Q: What does r2SCAN+rVV10 give for a surface Ti atom (bonded to 5 N, and to O of the adsorbate; 0.1 Å below the adsorbate-free surface's top heavy atom; one of 2 alike) beside intact adsorbed hexafluoroacetylacetone (enol) on bare TiN (100) substrate (surface coverage 0.86 nm⁻²) (remark: at best metastable, as a reacted form is lower)?
A: The Ti-N bond length (min) is 2.07 angstrom, the Ti-N bond length (max) is 2.13 angstrom and the bond length between surface Ti and adsorbate O is 2.21 angstrom.